Calculated properties

crystal  space group  case  method  remark  result
rock-salt OZn  Fm3̄m  Nb atom occupying a Zn lattice site, 1 out of 16  PBEsol+SOC  doubtful: the moment doesn't fit the electron count, so bands are partly filled on this k-mesh  net μ_spin per cell 2.034 Bohr magnetons; highest spin moment of any atom 1.462 Bohr magnetons; magnitude of the largest atomic orbital magnetic moment 0.405 Bohr magnetons
NaAgGa2S4  I-4  neutral Ag-on-Ga antisite (site 1 of 2), 32-atom cell, from the pure elements  SevenNet-0 (machine-learned potential)  -  E_form 2.75 eV
Mg8SiSn3  -  (111) film, about 12 Å thick  LDA  -  CBM depth below vacuum 3.36 eV
monoclinic Ge₅Se₆  C2/m  -  rVV10  -  DOS near EF (about ±0.4 eV) 0.422 states/eV per atom
tetragonal calcium zirconium iridium silicide (CaZrIr₄Si₄)  P4/mmm  Pt atom occupying an Ir lattice site, 1 out of 12  BEEF-vdW  -  DOS near EF (about ±0.4 eV) 0.319 states/eV per atom
Cd3Hg3S5Te  P3m1  neutral Cd vacancy (site 2 of 3), 36-atom cell  r²SCAN  -  avg. 1NN radial relaxation around the defect (+ outward, − inward) -0.090 Å; max. displacement of host atoms 0.276 Å
tetragonal AlAs₂B  P4̄m2  -  r²SCAN  -  unit-cell parameter a 3.663 Å; c lattice constant 10.76 Å
(110)-oriented cubic intermetallic ZrPtZnIn surface  F4̄3m  9.3 Å thick layer  PBEsol  doubtful  DOS near EF (about ±0.2 eV) 0.326 states/eV per atom
rhombohedral rubidium beryllium phosphide (Rb₄BeP₂)  R3̄m  -  r2SCAN+SOC  -  hole effective mass (harmonic mean over directions) 1.979 m0
orthorhombic sodium niobium oxide (NaNb₃O₈)  Ibam  -  LDA  -  calculated largest spacing between adjacent energy levels near the Fermi level 2.277 eV; calculated highest occupied to lowest unoccupied eigenvalue gap 2.277 eV
monoclinic intermetallic FePt₅  C2/m  -  r²SCAN  -  magnetic moment per atom 0.84 μ_B/atom
monoclinic barium strontium indium arsenide (Ba₂SrIn₂As₄)  C2/m  -  HSE06  doubtful  effective mass of electrons 0.25 m0
tetragonal intermetallic Ag₁₄InSn  P4/mmm  neutral In antisite on the Ag site (site 2 of 5), calculated in a cell of 32 atoms  PBEsol  -  DOS near EF (about ±0.4 eV) 0.295 states/eV per atom
rhombohedral titanium indium sulfide (Ti₂InS)  R3m  -  PBEsol  -  compression modulus 111 GPa
trigonal intermetallic La₂Pt₃NiIn₂  P3m1  -  r2SCAN+rVV10  -  DOS near EF (about ±0.4 eV) 0.497 states/eV per atom
tetragonal silver indium aluminum selenide (AgIn₄AlSe₈)  P4̄2m  neutral O in an interstitial position, calculated in a cell of 28 atoms  HSE06  -  calculated largest spacing between adjacent energy levels near the Fermi level 1.335 eV; calculated highest occupied to lowest unoccupied eigenvalue gap 1.335 eV
VNiGe  Pnma  -  PBEsol  -  DOS near EF (about ±0.4 eV) 0.892 states/eV per atom
(010)-oriented orthorhombic N₂OTaY surface  Pmc2₁  12.2 Å thick layer  HISS+SOC  -  CBM depth below vacuum 2.45 eV
SrCaO4  C2/m  (010) surface, 9.5 Å film  r²SCAN  -  IP 3.90 eV
orthorhombic titanium tin oxide (Ti₃SnO₈)  Immm  -  PBEsol  -  effective mass of electrons 0.79 m0
CaMg5Se6  P31m  -  PET-MAD-S 1.6 (machine-learned potential)  -  elastic-constant Debye temperature TD 222.3 K
(112̄0)-oriented rhombohedral B₂Ga₃NP₄ surface  R3m  6.9 Å thick layer  PBEsol  -  IP 5.28 eV
ThAsS  P4/nmm  (100) surface, 9.9 Å film  HSE06  -  DOS near EF (about ±0.2 eV) 0.267 states/eV per atom
orthorhombic intermetallic Ti₅In₃  Cmmm  -  r²SCAN  -  unit-cell parameter a 8.429 Å; b lattice parameter 8.509 Å; c lattice constant 4.145 Å
triclinic silver gold tin antimonide (Ag₃Au₃Sn₄Sb₄)  P1̄  -  OFR2  -  V/N 23.9 Å3/atom
Sn3Si5  Pm  Er substituting for Sn (site 1 of 3), 1 in 12  r²SCAN  -  calculated highest occupied to lowest unoccupied eigenvalue gap 0.000 eV
tetragonal intermetallic RhPdBi₄  P4/mmm  -  HSE06  doubtful: it includes the strain energy of another functional's geometry  formation enthalpy -0.32 eV/atom
trigonal barium vanadium cobalt oxide (BaV₂CoO₈)  P3̄  (101̄0) face, 4.5 Å thick layer  LDA  -  IP 7.04 eV
rhombohedral intermetallic Sc₂FeCo₃  R3̄m  Au atom occupying a Fe lattice site, 1 out of 4  PBEsol+DMFT  -  max. long-lived d moment (PM state) 1.172 Bohr magnetons; instantaneous d-shell moment (maximum over sites) 2.090 Bohr magnetons
monoclinic GeHfO₈Sn₂  Cm  neutral O vacancy (site 6 of 8), calculated in a cell of 36 atoms  HSE06  -  avg. 1NN radial relaxation around the defect (+ outward, − inward) -0.019 Å; max. displacement of host atoms 0.298 Å
cubic strontium manganese oxide (SrMnO₃)  Pm3̄m  -  PBEsol  -  magnetic moment per atom 0.60 μ_B/atom
AlB2-type B₂V  -  -  HSE06  -  DOS near EF (about ±0.4 eV) 0.275 states/eV per atom